According to r²SCAN, a (211)-oriented CsCl-type CoSi surface has a surface energy of 1.28 J/m².